{"formula": "In2B2Al3Sb7", "sg": "R3m", "xc": "PET-OMat-S+D3(BJ) (machine-learned potential)", "bulk modulus B0 [GPa]": 54}